Q: What does PBE give for monoclinic ordered Si₁.₅Ge₀.₅C in C2 (remark: doubtful: it includes the strain energy of another functional's geometry)?
A: The E_form is 0.13 eV per atom.

Task: estimate the PBEsol result for tetragonal ordered Mg₀.₅Zn₀.₅SiAs₂ in I4̄.
Answer: B_0 69 GPa

Task: estimate the LDA result for a neutral missing sodium atom in hexagonal sodium bismuthide in P6₃/mmc (24 atoms/cell) (remark: doubtful).
Answer: net spin magnetisation per cell 0.000 Bohr magnetons and largest local magnetic moment (spin contribution) 0.000 Bohr magnetons

Task: estimate the PBEsol result for a neutral N vacancy in Si2N2O in Cmc21 (30-atom cell).
Answer: net spin magnetisation per cell 1 Bohr magnetons and largest local magnetic moment (spin contribution) 0.166 Bohr magnetons